Computed values

## K2NaUBr6 (space group P21/c)
hybrid DFT (HSE06) results
magnitude of the largest U magnetic moment within atomic spheres: 2.78 μ_B